DFT results

PaCeAsN2 in I4mm, no. 107
functional: r2SCAN shifted to the HSE06 gap
refractive index at 589 nm (across c): 3.57
refractive index at 589 nm (along c): 3.23

In3PtNi2Mg3 in P-62m, no. 189
functional: r2SCAN
interband ε2 (0.5 eV): 73
interband ε2 (0.75 eV): 56
interband ε2 (1 eV): 49
interband ε2 (1.25 eV): 34
interband ε2 (1.5 eV): 19
interband ε2 (2 eV): 19

Ca2MoNi3P4 in P-4m2
functional: r2SCAN
unscreened plasma energy of free electrons: 3.03 eV
least unscreened plasma energy over polarisations: 1.53 eV
lowest plasmon: 18.51 eV
sunlight absorbed by an opaque piece: 48 %
daylight through a 10 nm film: 29 %
width of hyperbolic range: 0.00 eV

RhKCs2I6 in Fm-3m, no. 225
functional: r2SCAN+rVV10
energy of formation: -1.15 eV per atom

PtCu3Au in C2/c
functional: r2SCAN
unscreened plasma energy of free electrons: 6.35 eV
least unscreened plasma energy over polarisations: 6.15 eV
plasmonic quality −ε1/ε2 at 633 nm: 0.53
sunlight absorbed by an opaque piece: 32 %
daylight through a 10 nm film: 27 %
width of hyperbolic range: 0.00 eV

V7Ge in I4/mmm, no. 139
functional: r2SCAN
nearest neighbours (V–V): 2.55 Å
nearest neighbours (V–Ge): 2.64 Å

UInSrBr6 in P-31c, no. 163
functional: r2SCAN+U
magnetisation: 0.097 T

NdRbTeSe in R3m, no. 160
functional: r2SCAN+rVV10 shifted to the HSE06 gap
refractive index at long wavelengths: 2.40
electronic permittivity: 5.76
refractive index at 589 nm: 2.65
birefringence at long wavelengths: 0.153
birefringence at 589 nm: 0.272
onset of direct absorption at 1 per μm: 2.78 eV